DFT results

RPBE//rev-vdW-DF2 run on dissociation of adsorbed CH₃CH₂I into adsorbed CH₃CHI and H on the Rh(111) surface precovered with 1.9 MeCp ligands per nm², 1.57 nm² surface supercell (remark: only an estimate, as no saddle converged; further bonds break past the saddle; the reactant is unbound in this method, so this means little; the top lies below the separated reactants or products) finished: barrier height from the adsorbed reactant to the transition state = 0.73 eV
rev-vdW-DF2 run on c-[CCCHCH(O)CH]* → CHCCCHCHO* on Ir(100) (remark: this method missed its lab check) finished: barrier height from the adsorbed reactant to the transition state = 1.05 eV